β-Si3N4 (P63/m), Se on N's site, charge +2, spin 1/2, on the N site with 3 Si at a mean 1.73 Å, about C3h symmetry, nucleus: Si with 4 N at 1.72 to 1.74 Å, 4.4 Å from the atom with the most spin, mean of 6 alike by DD-PBE0 on HSE06 geometries (remark: the isotropic part lacks core polarization) -> isotropic hyperfine interaction with the ²⁹Si nucleus 0.49 MHz, b(²⁹Si) (A∥ = a + 2b) -0.13 MHz
4H-SiC, substitutional Ir on the Si site (Ir<sub>Si</sub>), 4H polytype, charge -2, spin 3/2, on the hexagonal site of Si, about C3v symmetry, nucleus: Si with 4 C at 1.83 to 1.90 Å, 3.07 Å from the atom with the most spin, mean of 6 alike by HSE06 (remark: the isotropic part lacks core polarization) -> isotropic hyperfine interaction with the ²⁹Si nucleus -5.15 MHz, b(²⁹Si) (A∥ = a + 2b) -0.21 MHz
diamond cubic Si, Mn in an interstitial position adjacent to substitutional Au (Mn<sub>i</sub>–Au<sub>Si</sub>), charge -1, spin 5/2, about C3v symmetry, nucleus: Si with 4 Si at 2.32 to 2.36 Å, 4.82 Å from the atom with the most spin, mean of 3 alike by PBEsol on HSE06 geometries (remark: not a gapped ground state in this method; sensitive to the k-mesh; the isotropic part lacks core polarization) -> isotropic hyperfine interaction with the ²⁹Si nucleus -12.7 MHz, b(²⁹Si) (A∥ = a + 2b) -1.26 MHz
Si<sub>2</sub>N<sub>2</sub>O (Cmc2<sub>1</sub>), substitutional B on the Si site adjacent to substitutional Al on the Si site (B<sub>Si</sub>–Al<sub>Si</sub>), charge -1, spin 1/2, about C1 symmetry, nucleus: Si with 1 O at 1.62 Å and 3 N at 1.70 to 1.77 Å, 1.77 Å from the atom with the most spin by r²SCAN on HSE06 geometries (remark: the isotropic part lacks core polarization) -> isotropic hyperfine interaction with the ²⁹Si nucleus 30.5 MHz, b(²⁹Si) (A∥ = a + 2b) 0.43 MHz
α-quartz SiO2 (P3221), Ge on Si's site next to S on O's site, charge +1, spin 1/2, about C1 symmetry, nucleus: Si with 3 O at 1.58 to 1.59 Å and 1 S at 2.18 Å, 2.18 Å from the atom with the most spin by DD-PBE0 on HSE06 geometries (remark: the isotropic part lacks core polarization) -> isotropic hyperfine interaction with the ²⁹Si nucleus 21.0 MHz, b(²⁹Si) (A∥ = a + 2b) 0.55 MHz
zinc-blende SiGe, Mn in an interstitial position (Mn<sub>i</sub>), an ordered alloy, charge +1, spin 2, about C3v symmetry, nucleus: Si with 1 Mn at 2.40 Å and 4 Ge at 2.40 to 2.47 Å, 2.4 Å from the atom with the most spin by DD-PBE0 on HSE06 geometries (remark: the isotropic part lacks core polarization) -> isotropic hyperfine interaction with the ²⁹Si nucleus 15.6 MHz, b(²⁹Si) (A∥ = a + 2b) 1.20 MHz
2H-AlN, substitutional Si on the Al site adjacent to substitutional Hf on the Al site (Si<sub>Al</sub>–Hf<sub>Al</sub>), charge -1, spin 1/2, about Cs symmetry, nucleus: Si with 3 N at 1.85 to 1.87 Å and 1 Hf at 2.58 Å, part of the defect, 2.58 Å from the atom with the most spin by r²SCAN on HSE06 geometries (remark: the isotropic part lacks core polarization) -> isotropic hyperfine interaction with the ²⁹Si nucleus 153 MHz, b(²⁹Si) (A∥ = a + 2b) -12.1 MHz